DFT results

| Compound | System | Theory | Remark | E_seg vs. substitutional solute in bulk Cu (E_seg < 0: segregation favored) [eV] |
|---|---|---|---|---|
| W at the Σ17(410)[001] STGB in fcc Cu | one solute per 0.79 nm² of GB, occupying the Cu site that is most compressed | r2SCAN meta-GGA | this method missed its lab check | 0.54 |